## RhIr2Zn8 in #71, 193Ir Mössbauer resonance
r2SCAN meta-GGA results
δ(Ir) relative to metallic Ir: 0.02 mm/s

## Li6Sr3Ta2O11 in #51
HSE06 hybrid DFT results
calculated electronic band gap: 5.81 eV

## C18H11BF2N2O2 in #4
r2SCAN+rVV10 results
ΔE_f: -0.31 eV per atom

## samarium iron garnet (Sm3Fe5O12)
r2SCAN+U results
elastic shear modulus: 75.6 GPa
E-modulus: 197 GPa
Poisson ratio: 0.30
ρ_calc: 6.21 g cm⁻³
bulk modulus: 164 GPa
A_U: 0.01
experiment: density 6.24 g/cm³ (garnet)